Q: What does r²SCAN+rVV10 give for a tantalum diboride (101̄2)/cadmium fluoride (111) junction, lattice match 3 (remark: this method failed a lab check: work of separation)?
A: The interface separation energy is 1.42 J m⁻².

Task: estimate the r²SCAN+rVV10 with HSE06 band edges result for GST124(0001) with a barium fluoride (111) overlayer.
Answer: hole barrier from BaF₂ into GeSb₂Te₄ -4.41 eV and electron barrier from GeSb₂Te₄ into BaF₂ 4.19 eV

Task: estimate the r²SCAN+rVV10 result for a calcium(100)/barium oxide (100) junction.
Answer: closest atomic contact across the interface 2.28 angstrom and interface dipole barrier 1.96 eV

Task: estimate the r²SCAN+rVV10 result for P6/mmm MgB2(10-10) on Pnma SrZrO3(001) (remark: this method failed a lab check: work of separation).
Answer: interface separation energy 2.50 J m⁻²

Task: estimate the r²SCAN result for Ta₃W₂SiB₂(1 1 0) surface (space group I4cm, #108).
Answer: surface energy σ 3.28 J m⁻²

Task: estimate the r²SCAN+rVV10 result for a gallium phosphide (100)/CaGeN₂(001) junction.
Answer: interface separation energy 3.15 J m⁻², closest atomic contact across the interface 1.99 angstrom and interface dipole barrier 2.54 eV

Task: estimate the r²SCAN+rVV10 result for Tl₃Ga₅O₁₂ (space group Cm, #8).
Answer: ΔHf -1.60 eV atom⁻¹

Task: estimate the r²SCAN with HSE06 band edges result for a film of platinum on germanium(001).
Answer: φBn 0.597 eV and φBp 0.0561 eV
Measurements on Pt on Ge find a Schottky barrier for electrons of 0.57 eV (n-type, ideality factor 1.08, I-V).

Q: What does PBEsol give for Y₃NiRh₂Al₃ (space group P6̄2m, #189)?
A: The bulk modulus B0 is 111 GPa.

Q: What does r²SCAN+rVV10 give for a hexagonal gallium nitride (101̄0)/MgAl₂C₂(101̄1) junction?
A: The interface separation energy is 1.52 J m⁻², the closest atomic contact across the interface is 1.91 angstrom and the interface dipole barrier is 0.591 eV.

Q: What does r²SCAN+rVV10 give for P63/mmc Hf2S(0001) on P63/mmc BN(0001)?
A: The closest atomic contact across the interface is 2.41 angstrom and the interface dipole barrier is 1.44 eV.

Q: What does r²SCAN+rVV10 give for a gold(111)/MgMoN₂(0001) junction?
A: The closest atomic contact across the interface is 2.78 angstrom and the interface dipole barrier is 1.74 eV.

Q: What does r²SCAN give for Ir₄Be₃Si(1 1 2) surface (space group I4/mmm, #139)?
A: The surface energy σ is 2.75 J m⁻².

Task: estimate the r²SCAN+rVV10 result for a copper gallium sulfide (110)/silicon(110) junction.
Answer: interface separation energy 2.15 J m⁻², closest atomic contact across the interface 2.23 angstrom and interface dipole barrier -0.189 eV

Q: What does r²SCAN+rVV10 give for an yttrium dihydride (110)/germanium(100) junction, lattice match 2?
A: The closest atomic contact across the interface is 2.77 angstrom and the interface dipole barrier is -2.75 eV.

Q: What does r²SCAN+rVV10 with HSE06 band edges give for P63/mmc MoS2(0001) on P63/mmc MoTe2(0001), fit 2?
A: The hole barrier from MoS₂ into MoTe₂ is -0.399 eV and the electron barrier from MoTe₂ into MoS₂ is -0.162 eV.
When the interface of MoTe2 with MoS2 is measured, the valence band offset is 0.9 eV (in size, atomically thin van der Waals heterostructure, XPS and UV-Vis absorption) and the conduction band offset is 0.46 eV (in size, atomically thin van der Waals heterostructure, XPS and UV-Vis absorption).

Task: estimate the r²SCAN result for 4H-ZnS (partner: Ag(001)).
Answer: r2SCAN work of adhesion to Ag(001) 0.39 J m⁻², wetting ratio with the silver (001) surface calculated using the r²SCAN meta-GGA 0.20 and interfacial energy with Ag(001) (r2SCAN) 1.13 J m⁻²

Q: What does r²SCAN with HSE06 band edges give for Ru on Si(001)?
A: The φBn is 0.577 eV and the φBp is 0.542 eV.
Experimentally, Ru on Si has a Schottky barrier for electrons of 0.76 eV (300 K, n-type; average where reported values spread).

Task: estimate the r²SCAN result for a film of ytterbium on beryllium telluride (001).
Answer: γ_int -2.12 J m⁻²

Task: estimate the PBEsol result for MgNb₂O₄ (space group Pnnm, #58).
Answer: G 119 GPa and modulus of elasticity 291 GPa

Task: estimate the r²SCAN+rVV10 with HSE06 band edges result for NaScO₂(101̄4) with a SrBi₂O₄(100) overlayer.
Answer: hole barrier from SrBi₂O₄ into NaScO₂ 0.378 eV and electron barrier from NaScO₂ into SrBi₂O₄ -1.88 eV

Task: estimate the r²SCAN+rVV10 with HSE06 band edges result for iron(110) on sodium chloride (100), lattice match 2 (remark: this method failed a lab check: a barrier's change between two metals on one substrate).
Answer: φBn 2.26 eV and φBp 4.43 eV

Task: estimate the r²SCAN+rVV10 result for a titanium nitride (100)/praseodymium hexaboride (111) junction.
Answer: interface separation energy 1.14 J m⁻², closest atomic contact across the interface 1.61 angstrom and work function difference (TiN minus PrB₆) -1.23 eV

Q: What does r²SCAN+rVV10 give for a pentatitanium trisilicide (101̄0)/niobium iron antimonide (110) junction (remark: this method failed a lab check: work of separation)?
A: The interface separation energy is 3.95 J m⁻².